{"formula": "K2Mg2Te3", "sg": "Cmme", "xc": "r²SCAN", "formation energy [eV per atom]": -1.12}
{"formula": "Be15In2Ge15N32", "sg": "P1", "xc": "r2SCANh", "formation energy [eV per atom]": -0.69}
{"formula": "MgMnCr5Te8", "sg": "C2/m", "xc": "r²SCAN", "formation energy [eV per atom]": -0.50}
{"formula": "Mn3GaC", "sg": "Pm-3m", "xc": "r²SCAN", "formation energy [eV per atom]": -0.16}
{"formula": "PdAuPbP2", "sg": "Cmcm", "xc": "r²SCAN", "formation energy [eV per atom]": -0.25}
{"formula": "Zn32SiTe31", "sg": "P-4m2", "xc": "r²SCAN", "formation energy [eV per atom]": -0.51}
{"formula": "NaCaScSe3", "sg": "C2/m", "xc": "HSE06", "formation energy [eV per atom]": -1.89}
{"formula": "MgHgGa3As3Se2", "sg": "Cm", "xc": "r2SCAN+rVV10", "formation energy [eV per atom]": -0.57}
{"formula": "RbAgUTeS2", "sg": "Cmcm", "xc": "r2SCAN+rVV10", "formation energy [eV per atom]": -1.22}
{"formula": "BaTiN2", "sg": "R3", "xc": "r²SCAN", "formation energy [eV per atom]": -1.35}
{"formula": "K4IrCuSn9", "sg": "P4/nmm", "xc": "r2SCAN+rVV10", "formation energy [eV per atom]": -0.17}
{"formula": "Mg3BeGa5", "sg": "P-62m", "xc": "r²SCAN", "formation energy [eV per atom]": -0.08}
{"formula": "alpha-Ga4GeO8", "sg": "C2/m", "xc": "HSE06", "formation energy [eV per atom]": -1.90}
{"formula": "YMoB4", "sg": "Pbam", "xc": "r2SCAN+rVV10", "formation energy [eV per atom]": -0.69}
{"formula": "Be2AlSbTe2", "sg": "Cc", "xc": "r2SCAN+rVV10", "formation energy [eV per atom]": -0.34}
{"formula": "HfTa2Co2CuInSn2", "sg": "Amm2", "xc": "r²SCAN", "formation energy [eV per atom]": 0.01}